Si2Cl6 adsorbate on the clean (0001) surface of titanium, adsorbed as the whole molecule, 0.84 per square nanometre | r2SCAN+rVV10 (remark: the slab's magnetism is unchecked; the slab's magnetism is probably much exaggerated; at best metastable, as a reacted form is lower in r2SCAN+rVV10) | work function change on adsorption: -0.62 eV | magnitude of the adsorbate's Hirshfeld spin moment: 0.50 μB